DFT results

Formula  Symmetry  Functional  V/N [Å3/atom]
Be₂SiGeP₃Sb  P1, No. 1  SCAN+rVV10  18.6
SrSe₂  C2/c, No. 15  DFT-PBEsol  28.0
Zn₂HgMgTe₄  P4̄m2, No. 115  PBEsol+D3  29.6
Pd3Pt5In4  P-1  DFT-r2SCAN  16.6